Simulation summary

Na interstitial in a-Si3N4 (charge +1, mean over cells) was studied in DFT (r2SCAN) (remark: not checked against measurements; a learned potential made the glass; the guest binds to a flaw of the glass in some cells; a lower path may be missing), where its energy barrier to migrate 10 Å from the most stable site equals 3.36 eV.

a single Mg impurity in hydrogenated a-SiC with 42% H (charge 0, mean over cells) was studied in PBEsol on r2SCAN geometries (remark: not checked against measurements; the glass is a bond-switching model; charge or spin leaves the guest in some cells), where its energy barrier to migrate 10 Å from the most stable site equals 2.14 eV.

Within PBEsol on r2SCAN geometries, Ag interstitial in a-Na2Si2O5 (charge +1, mean over cells) (remark: not checked against measurements; a learned potential made the glass) is found to have an energy barrier to migrate 10 Å from the most stable site of 1.12 eV.

Within PBEsol on r2SCAN geometries, an interstitial metal atom, Sb, in organosilicate low-k dielectric (SiCOH) with [CH3]/[Si] = 2/3 (charge 0, mean over cells) (remark: not checked against measurements; the glass is a bond-switching model) is found to have an energy barrier to migrate 10 Å from the most stable site of 1.88 eV.

an interstitial Zn atom in organosilicate glass (SiCOH) with a single methyl group per Si (charge 0, mean over cells) was studied in r2SCAN+rVV10 on r2SCAN geometries (remark: not checked against measurements; the glass is a bond-switching model; a lower path may be missing), where its energy barrier to migrate 10 Å from the most stable site equals 1.28 eV.

an interstitial Na atom in organosilicate glass (SiCOH) with a single methyl group per Si (charge 0, mean over cells) was studied in HSE06 on r2SCAN geometries (remark: not checked against measurements; the glass is a bond-switching model; charge or spin leaves the guest in some cells), where its energy barrier to migrate 10 Å from the most stable site equals 0.61 eV.

one additional Na atom in a low-density amorphous SiO2 network (charge +1, mean over cells) was studied in PBEsol on r2SCAN geometries (remark: not checked against measurements; the glass is a bond-switching model), where its energy barrier to migrate 10 Å from the most stable site equals 0.41 eV.

K interstitial in a-Si3N4 (charge +1, mean over cells) was studied in DFT (r2SCAN) (remark: not checked against measurements; a learned potential made the glass; a saddle is unconfirmed; the guest binds to a flaw of the glass in some cells; a lower path may be missing), where its energy barrier to migrate 10 Å from the most stable site equals 5.62 eV.

an extra Ru atom in amorphous SiO2 with one OH group per six Si (charge 0, mean over cells) was studied in DD-PBE0 on r2SCAN geometries (remark: not checked against measurements; the glass is a bond-switching model; a lower path may be missing), where its energy barrier to migrate 10 Å from the most stable site equals 2.18 eV.

an interstitial Bi in organosilicate glass (SiCOH) with CH2 making up a quarter of the inter-silicon bridges (charge 0, mean over cells) was studied in PBEsol on r2SCAN geometries (remark: not checked against measurements; the glass is a bond-switching model; charge or spin leaves the guest in some cells; a saddle is unconfirmed), where its energy barrier to migrate 10 Å from the most stable site equals 1.47 eV.

Within HSE06 on r2SCAN geometries, a single Mo impurity atom in fluorosilicate glass (FSG) (SiOF) with 7% F (charge +1, mean over cells) (remark: not checked against measurements; the glass is a bond-switching model) is found to have an energy barrier to migrate 10 Å from the most stable site of 0.60 eV.

Within PBEsol on r2SCAN geometries, La interstitial in a-Al2SiO5 (charge +3, mean over cells) (remark: not checked against measurements; a learned potential made the glass; a lower path may be missing) is found to have an energy barrier to migrate 10 Å from the most stable site of 3.94 eV.